DFT results

According to B2GP-PLYP-D3(BJ)//ωB97X-D3(BJ), dissociative electron attachment to gas-phase MnBr(CO)₅ yielding Mn(CO)₅⁻ + Br (remark: not checked against measurements; the double hybrid and the other functionals disagree) has a thermodynamic threshold energy at 0 K of -1.55 eV.
According to ωB97M-V//ωB97X-D3(BJ), the F⁻ + CFCl₂⁺ ion-pair channel of gas-phase CF₂Cl₂ under electron impact (remark: not checked against measurements) has a thermodynamic threshold energy at 0 K of 9.70 eV.
According to PBE0-D3(BJ)//ωB97X-D3(BJ), the gas-phase dissociative electron attachment e⁻ + YCl3(SMe2) → YCl2(SMe2)⁻ (as loosely held pieces) + Cl (remark: not checked against measurements; a ground state's spin is unsure) has a thermodynamic threshold energy at 0 K of 4.94 eV.
At the ωB97M-V//ωB97X-D3(BJ) level, the gas-phase dissociative ionization e⁻ + AlBr3(SMe2) → AlBr3 + Me2S⁺ + 2 e⁻ (remark: not checked against measurements) shows a thermodynamic threshold energy at 0 K of 9.82 eV.
At the PBE0-D3(BJ)//ωB97X-D3(BJ) level, dissociative ionization of gas-phase CHClI by electron impact to give CClI⁺ + H + 2e⁻ (remark: not checked against measurements) shows a thermodynamic threshold energy at 0 K of 12.29 eV.
At the r2SCAN-D4//ωB97X-D3(BJ) level, the gas-phase dissociative ionization e⁻ + ZnMe2(py) → ZnMe2⁺ + pyridine + 2 e⁻ (py: pyridine) (remark: not checked against measurements) shows a thermodynamic threshold energy at 0 K of 9.15 eV.
According to CCSD(T)//ωB97X-D3(BJ), the Cl⁻ + Al(SiCl₃)Cl⁺ ion-pair channel of gas-phase Al(SiCl₃)Cl₂ under electron impact (remark: not checked against measurements) has a thermodynamic threshold energy at 0 K of 8.61 eV.
According to ωB97M-V//ωB97X-D3(BJ), the gas-phase dissociative electron attachment e⁻ + VCl4 → VCl3 + Cl⁻ (remark: not checked against measurements; unsure, as CCSD(T) disagrees) has a thermodynamic threshold energy at 0 K of -0.75 eV.
According to ωB97M-V//ωB97X-D3(BJ), the I⁻ + AlHI⁺ ion-pair channel of gas-phase AlHI₂ under electron impact (remark: not checked against measurements) has a thermodynamic threshold energy at 0 K of 7.58 eV.
According to ωB97M-V//ωB97X-D3(BJ), the gas-phase dissociative electron attachment e⁻ + Hf(NEt2) → Hf + NEt2⁻ (remark: not checked against measurements; an atom's spin-orbit lowering may be too small) has a thermodynamic threshold energy at 0 K of 3.16 eV.
At the CCSD(T)//ωB97X-D3(BJ) level, dissociative electron capture by gaseous GeOBr₂ to give GeBr₂ + O⁻ (remark: not checked against measurements) shows a thermodynamic threshold energy at 0 K of 2.12 eV.
According to CCSD(T)//ωB97X-D3(BJ), the Br⁺ + Ba + 2e⁻ channel in the electron ionization of gas-phase BaBr (remark: not checked against measurements) has a thermodynamic threshold energy at 0 K of 15.60 eV.
At the r2SCAN-D4//ωB97X-D3(BJ) level, the gas-phase ion-pair process e⁻ + Zr(NH₂)₃ → Zr(NH₂)₂⁺ + NH₂⁻ + e⁻ (remark: not checked against measurements) shows a thermodynamic threshold energy at 0 K of 9.79 eV.
At the ωB97M-V//ωB97X-D3(BJ) level, dissociative electron attachment to gas-phase InHFCl yielding InFCl⁻ + H (remark: not checked against measurements) shows a thermodynamic threshold energy at 0 K of -0.34 eV.
At the ωB97M-V//ωB97X-D3(BJ) level, the gas-phase dissociative electron attachment e⁻ + SiMeCl → SiMe⁻ + Cl (remark: not checked against measurements) shows a thermodynamic threshold energy at 0 K of 3.94 eV.
According to r2SCAN-D4//ωB97X-D3(BJ), the gas-phase dissociative electron attachment e⁻ + V(NH2)3 → V(NH2)2⁻ + NH2 (remark: not checked against measurements; a ground state's spin is unsure) has a thermodynamic threshold energy at 0 K of 3.12 eV.
At the ωB97M-V//ωB97X-D3(BJ) level, the gas-phase ion-pair formation e⁻ + AlH(NMe3) → AlH⁻ + NMe3⁺ + e⁻ (remark: not checked against measurements) shows a thermodynamic threshold energy at 0 K of 8.34 eV.
According to ωB97M-V//ωB97X-D3(BJ), the gas-phase dissociative ionization e⁻ + GeMe(OMe)2 → Ge(OMe)2⁺ (rearranged) + CH3 + 2 e⁻ (remark: not checked against measurements) has a thermodynamic threshold energy at 0 K of 9.80 eV.
At the ωB97M-V//ωB97X-D3(BJ) level, the gas-phase dissociative ionization e⁻ + SiMe2(NHSiMe3) → SiMe(NHSiMe3) + CH3⁺ + 2 e⁻ (remark: not checked against measurements) shows a thermodynamic threshold energy at 0 K of 11.77 eV.
At the r2SCAN-D4//ωB97X-D3(BJ) level, the gas-phase dissociative ionization e⁻ + AlMe(NH3) → Al(NH3)⁺ + CH3 + 2 e⁻ (remark: not checked against measurements) shows a thermodynamic threshold energy at 0 K of 7.85 eV.
At the B2GP-PLYP-D3(BJ)//ωB97X-D3(BJ) level, the gas-phase dissociative ionization e⁻ + tBuCOOH → (CH3)3CCO⁺ + OH + 2 e⁻ (parent molecule: pivalic acid) (remark: this method's mean absolute error is over its lab check's limit) shows a thermodynamic threshold energy at 0 K of 10.92 eV.
At the ωB97M-V//ωB97X-D3(BJ) level, the gas-phase DEA pathway of TiO(OH) with TiO⁻ as the ionic fragment and OH as the neutral fragment (remark: not checked against measurements) shows a thermodynamic threshold energy at 0 K of 3.47 eV.
At the r2SCAN-D4//ωB97X-D3(BJ) level, the gas-phase dissociative electron attachment e⁻ + LaMe → La + CH3⁻ (remark: not checked against measurements; an atom's spin-orbit lowering may be too small) shows a thermodynamic threshold energy at 0 K of 2.60 eV.
According to PBE0-D3(BJ)//ωB97X-D3(BJ), the gas-phase dissociative electron attachment e⁻ + SnMe(OMe)3 → Sn(OMe)3⁻ + CH3 (remark: not checked against measurements) has a thermodynamic threshold energy at 0 K of -0.22 eV.